We ran HISS + transition-state theory with r2SCAN prefactors on interstitial H in amorphous Ga-Zn oxide (Ga:Zn = 1:5) (150-atom sample no. 3) (remark: a learned potential made the glass; the activation energy is too high, to judge by measurements) and found that its common logarithm of the defect's effective diffusion coefficient in cm² s⁻¹, 100 °C, E$_{F}$ = E$_{C}$, trapping at charge -1 included is -17.0, its common logarithm of the defect's effective diffusion coefficient in cm² s⁻¹, 200 °C, E$_{F}$ = E$_{C}$, trapping at charge -1 included is -13.7, its common logarithm of the defect's effective diffusion coefficient in cm² s⁻¹, 300 °C, E$_{F}$ = E$_{C}$, trapping at charge -1 included is -11.5 and its common logarithm of the defect's effective diffusion coefficient in cm² s⁻¹, 400 °C, E$_{F}$ = E$_{C}$, trapping at charge -1 included is -10.0.

When a Ta atom (in Cl3H3HfO4Ta; bonded to 4 O, and to O of the surface) of the adsorbed product of the step Ta-O-H* + HfCl4 → Ta-O-HfCl3* + HCl (earlier: TaCl5 binds at O-H and loses Cl as HCl, then H2O replaces the grafted group's Cl with OH, releasing HCl (four times)) on hydroxylated α-cristobalite SiO$_{2}$(101) (single silanols, 4.9 OH/nm²) (coverage 0.61 per nm²) is calculated with HSE06 ΔSCF on r2SCAN+rVV10 geometries (remark: not checked against measurements; the product may have lower forms; less sure for a transition metal in a compound), the shift in Ta 4f7/2 core ionisation energy relative to tantalum attached to 5 Cl in TaCl$_{5}$ gas is -1.12 eV.

When polar orthorhombic (Pca21) ZrO2 with La on 12.5% of the cation sites and compensating vacancies on 3.12% of the O sites, with the dopants filling adjacent cation planes in turn, normal to the polar phase's b axis (stress-free, Zr28La4O62 cell) is calculated with DFT-LDA (remark: not checked against measurements), the mean electronic dielectric constant is 5.38.

We ran HSE06 on r2SCAN geometries on an O atom (bonded to 2 In, 1 Ga and 1 Zn; 3.34 Å from the defect) at interstitial H (charge +1; as a hydroxyl; nearest metals Zn at 2.5 Å, Zn at 2.5 Å, In at 2.6 Å, In at 2.8 Å and In at 3.1 Å) in am-InGaZnO$_{4}$ (remark: such values missed their lab check; a learned potential made the glass; includes a lasting rearrangement of the glass) and found that its C_Q(¹⁷O) is 1.89 MHz.

We ran r2SCAN meta-GGA on a substrate-free layer, 0.64 nm thick, parallel to the (0001) plane of elemental ruthenium (P6$_{3}$/mmc, no. 194) (3 atomic layers, with 7.9 F atoms/nm² adsorbed in an ordered layer on the top face, 300 K, current along [1-100]) (remark: not checked against measurements) and found that its ballistic electrical conductance per unit transverse length is 11.9 G₀/nm, its ballistic conductance normalised to cross-sectional area is 1.44 ×10¹⁵ S/m², its ballistic conductance per unit area relative to bulk is 1.03, its fraction of bulk conductivity at the same constant scattering time is 0.902 and its ballistic conductance normalized to the clean-film value in the same crystallographic direction is 0.906.

We ran r2SCAN-D4//ωB97X-D3(BJ) on the gas-phase ion-pair formation e⁻ + SiMe2(OSiMe3)2 → SiMe2(OSiMe3)⁺ + OSiMe3⁻ + e⁻ (parent molecule: octamethyltrisiloxane) (remark: not checked against measurements) and found that its thermodynamic threshold (T = 0 K) is 8.81 eV.

When the gas-phase dissociative electron attachment e⁻ + PtCl → Pt⁻ + Cl is calculated with PBE0-D3(BJ)//ωB97X-D3(BJ) (remark: not checked against measurements), the thermodynamic threshold (T = 0 K) is 1.44 eV.

When the gas-phase dissociative electron attachment e⁻ + InMe2(AsH3) → InMe(AsH3) + CH3⁻ is calculated with B2GP-PLYP-D3(BJ)//ωB97X-D3(BJ) (remark: not checked against measurements), the thermodynamic threshold (T = 0 K) is 1.10 eV.

When the reaction MoO2F2(g) + 3/2 N2H4(g) → Mo(s) + 3/2 N2(g) + 2 H2O(g) + 2 HF(g) is calculated with rev-vdW-DF2 (remark: this method missed its lab check, putting depositions too far uphill), the ΔE$_{el}$ for the reaction is 0.11 eV, the Gibbs free energy of reaction at 200 °C and 1 bar partial pressure of each gas is -2.06 eV, the Gibbs free energy of reaction at 300 °C and 1 bar partial pressure of each gas is -2.46 eV and the Gibbs free energy of reaction at 400 °C and 1 bar partial pressure of each gas is -2.87 eV.

We ran harmonic transition-state theory on rev-vdW-DF2 on Al(CH$_{3}$)$_{3}$(a) → Al(CH$_{3}$)$_{2}$(a) + CH$_{3}$(a), IrAl(110), Al/Ir termination (remark: this method missed its lab check on barriers; the path may not begin at the reactant's pose; no saddle was found on the path) and found that its base-10 logarithm of the per-site reverse rate constant in s⁻¹ at 300 °C and unit coverages is 11.0 and its log10 of the reaction probability per gas-surface collision at 300 °C is 0.0.

When the dipolar dissociation (DD) channel e⁻ + CBr$_{2}$I → Br⁻ + [CBrI]⁺ + e⁻ (gas phase) is calculated with PBE0-D3(BJ)//ωB97X-D3(BJ) (remark: not checked against measurements), the thermodynamic threshold (T = 0 K) is 7.63 eV.

When a Zn atom (bonded to 4 O; to 5 O without the defect; 2.63 Å from the defect) at an O vacancy (charge 0; the missing O was bonded to 2 Ga and 2 Zn; nearest metals Ga at 1.5 Å, Ga at 1.7 Å, Zn at 2.5 Å, Zn at 2.6 Å and Ga at 3.3 Å) in amorphous Ga-Zn oxide (Ga:Zn = 5:1) is calculated with r2SCAN meta-GGA (remark: such values missed their lab check; a learned potential made the glass), the ⁶⁷Zn NQCC (C_Q) is 19.2 MHz and the quadrupolar asymmetry is 0.84.

When hydrogen interstitial defect in a-In-Zn-O, In/Zn = 5/1 (174-atom sample no. 4) is calculated with r2SCAN meta-GGA (remark: a learned potential made the glass; not checked against measurements; the RPA puts such levels lower in energy), the thermodynamic transition level (+1/-1) below E$_{C}$ (most favorable site per charge state, only hydride configurations at q = -1) is -1.51 eV.

When a surface Rh atom (bonded to 9 Rh, and to S of the adsorbate; 0.1 Å above the adsorbate-free surface's top heavy atom; one of 2 alike) beside intact adsorbed BuSH on Rh(111) (clean surface) (coverage 1.01 per nm²) is calculated with RPBE ΔSCF on r2SCAN+rVV10 geometries (remark: its lab check passed, but had no case like this; at best metastable, as a reacted form is lower), the E$_{B}$(Rh 3d5/2) (E$_{F}$ = 0, calibrated to one experimental line) is 307.05 eV and the XPS chemical shift of Rh 3d5/2 from the substrate component is -0.17 eV.

We ran r2SCAN on r2SCAN+rVV10 geometries on a free-standing (001) film of 3 cation layers cut from tetragonal (P42/nmc) HfO2 (indexed on a 3.6 × 3.6 × 5.2 Å cell, bare, held to its symmetry) (remark: not checked against measurements; keeps its phase only while its symmetry is held) and found that its γ$_{surf}$ (mean of both faces) is 1.44 J m-2, its ΔE vs. bulk monoclinic (P21/c) is 910.4 meV per cation and its size of the vacuum-level shift from one face to the other is 0.00 eV.

When Al$_{8}$Mo$_{3}$ (C2/m, no. 12) (r2SCAN structure, axes b < a < c) is calculated with PBEsol + Boltzmann transport with a constant relaxation time (remark: the same calculation in r2SCAN missed its lab check on Hall coefficients for a constant mean free path; its Fermi surface is small, so slight doping could change this greatly; it has a gap, or nearly one, in some functional, so may be no metal; a component's sign depends on the scattering that is assumed), the directionally averaged low-field Hall coefficient R$_{0}$ at T = 295 K is -458 ×10⁻¹⁰ m³/C.

We ran transition-state theory on HSE06-D3(BJ)//r2SCAN+rVV10 with a ωB97M-V cluster correction on the reaction Ge2H6(g) → GeH3* + GeH3* (dissociative adsorption) at the two atoms of the upper terrace's last dimer (bare Si and bare Si) on Si(001)-(2×1) with SB steps having rebonded edges and H passivation away from the reaction site (4.73 nm² cell) (remark: r2SCAN+rVV10 missed its lab check on barriers) and found that its log10 of the surface reaction rate constant in s⁻¹, starting from the adsorbed state, at 800 °C is 9.1 and its log10 of the surface reaction rate constant in s⁻¹, starting from the adsorbed state, at 1000 °C is 9.6.

When the gas-phase reaction InF$_{3}$ + N$_{2}$H$_{4}$ → In(NH$_{2}$NH)F$_{2}$ + HF is calculated with ωB97X-D3(BJ), the distance between the In and F atoms of the reacting bond in the first reactant is 1.92 Å, the Mayer bond order in reactant 1 of the In–F bond involved in the reaction is 0.91, the q(In) (Hirshfeld, reactant 1) is 0.99 e, the d(H–N) of the reacting bond in the second reactant is 1.02 Å and the H–N Mayer bond order in the second reactant (reacting bond) is 0.99.

When the reaction MoCl5 → MoCl4* + Cl* at a full inhibitor layer of aniline (bound by aniline + OH* → C6H6N* + H2O; 3.9 per nm²), less one molecule per cell, on amorphous Ta2O5 with 4.7 OH per nm² (1.27 nm² cell) is calculated with r2SCAN+rVV10 (remark: an unconfirmed saddle; one patch of a glass that a learned potential made; the slab has a lower form), the reacting Mo–O bond distance at the saddle point is 2.77 Å, the reacting Cl–Ta bond distance at the saddle point is 4.09 Å, the reacting Mo–Cl bond distance at the saddle point is 2.46 Å and the reacting O–Ta bond distance at the saddle point is 1.88 Å.

We ran HSE06 ΔSCF on r2SCAN geometries on a Ga atom (neighbours O at 1.87, 1.89 and 1.90 Å; H at 1.53 Å; nearest metal Ga at 3.04 Å; 1.53 Å from the defect) at interstitial H (charge -1; as H on metal; nearest metals Ga at 1.5 Å, Ga at 3.0 Å, Ga at 3.1 Å, Ga at 3.1 Å and Ga at 3.2 Å) in am-Ga$_{2}$O$_{3}$ (remark: not checked against measurements; a learned potential made the glass; usually not the lowest form at this charge; without the cell's charged background, about 0.2 eV higher per unit of positive charge) and found that its Ga 2p XPS binding energy shift vs. the mean over Ga atoms in the defect-free film is -0.47 eV.

We ran RPBE//r2SCAN+rVV10 on the reaction Zn(OCH3)* + F* → Zn vacancy + ZnF(OCH3)(g) at a top Zn atom (originally bonded to 5 F) on ZnF$_{2}$(110) (1.65 nm² cell) (remark: not checked against measurements) and found that its E$_{des}$(etch product) is 1.93 eV.

We ran DFT (PBEsol) on the band of the Si-Ge stretch of GeH3 bonded to Si (mixed with the motion of the slab's own bonds; one mode per cell) at the reacting site after the step GeH4(g) → GeH3* + H* (at the two atoms of one dimer (bare Si and bare Si)) on clean Si0.25Ge0.75(001)-2×1 (2.5 nm² cell) (remark: the product may have lower forms) and found that its wave number (harmonic) is 404 1/cm.

When gaseous RhH(chd) (name: (1,3-cyclohexadiene)hydridorhodium) is calculated with ωB97M-V without VV10//ωB97X-D3(BJ), the dipole moment is 2.44 D.

When an adlayer of atomic Si on Si-terminated NiSi2(111) (1.15 nm² cell) is calculated with optB88-vdW//rev-vdW-DF2 (remark: not checked against measurements; lies above a mixture of thinner and denser layers in rev-vdW-DF2), the mean formation energy per adsorbate at 5.2 per nm², against SiH$_{4}$(g) and H$_{2}$(g) is 0.06 eV, the mean formation energy per adsorbate at 10.4 per nm², against SiH$_{4}$(g) and H$_{2}$(g) is 0.03 eV and the mean formation energy per adsorbate at 13.0 per nm², against SiH$_{4}$(g) and H$_{2}$(g) is 0.04 eV.